Crystal, Symmetry, Method, Result
tetragonal Li2AgF6, P4_2/mnm, DFT (r2SCAN), heat of formation -1.98 eV/atom
anatase TiO2, I41/amd, DFT (r2SCAN), average Bader volume of Ti 6.9 Å3; average Bader volume of O 13.7 Å3